Task: estimate the r²SCAN result for RaCu₂ThS₄(001) (No. 8).
Answer: surface energy γ 0.45 J m-2

Task: estimate the r²SCAN result for NbVCo₂Si₂(110) (No. 115) (spin-unpolarized).
Answer: surface energy γ 3.02 J m-2

Q: What does r2SCAN+rVV10 give for EuSc₂₂HfTe₁₂Se₂₄(101) (No. 25)?
A: The surface energy γ is 0.57 J m-2.

Task: estimate the r²SCAN result for CsCl-type IrGa(211) (No. 221).
Answer: surface energy γ 1.37 J m-2